We ran r2SCAN on HSE06 geometries on Hf on Al's site next to Hf on Al's site in α-Al2O3 (R-3c) (charge 0, spin 1, about Ci symmetry, nucleus: O with 3 Al at 1.84 to 2.11 Å and 1 Hf at 2.11 Å, 2.11 Å from the atom with the most spin, mean of 2 alike) (remark: the ground state is unsure) and found that its e²qQ/h for ¹⁷O is 2.58 MHz and its Voronoi spin population of the atom is 0.053 electrons.
When an In atom (neighbours O at 2.07, 2.11, 2.16, 2.18, 2.24 and 2.24 Å; nearest metal Ga at 2.88 Å; 3.06 Å from the defect) at interstitial H (charge +1; as a hydroxyl; nearest metals Ga at 2.4 Å, Ga at 2.6 Å, Ga at 2.9 Å, Ga at 2.9 Å and In at 3.1 Å) in a-In-Ga-O (cation ratio In:Ga = 1:5) is calculated with LAK ΔSCF on r2SCAN geometries (remark: not checked against measurements; a learned potential made the glass; includes a lasting rearrangement of the glass; without the cell's charged background, about 0.2 eV higher per unit of positive charge), the In 3d core-level shift (CLS) from the mean In binding energy in the pristine film is -0.33 eV.
We ran r2SCAN+rVV10//rev-vdW-DF2 on the reaction Ru(tmm)(CO)3* → Ru(CH2C(CH)CH2)(CO)3* + H* on Al/Ru-terminated RuAl(110) (tmm: trimethylenemethane) (remark: this method puts whole depositions too far uphill; a pose with a barely broken bond is lower; a ligand is bound by another atom than usual; the slab's lower magnetic state isn't used) and found that its surface reaction energy ΔE, each adsorbate in its own cell is -1.90 eV.
When the reaction H* + H* → H2(g) (recombinative desorption; both atoms leave one Si atom) with both atoms from the first of two neighbouring top atoms that aren't dimerised (SiH-H and SiH-H) on H-covered Si(001)-2×1, strained by +3.0% in its plane (2.51 nm² cell) is calculated with ωB97M-V//r2SCAN+rVV10 with a CCSD(T) cluster correction (remark: r2SCAN+rVV10 missed its lab check on barriers; the saddle may be that of another motion), the reaction barrier, largest energy increase from a minimum to a saddle is 2.14 eV and the back-reaction barrier (largest minimum-to-saddle climb) is 0.03 eV.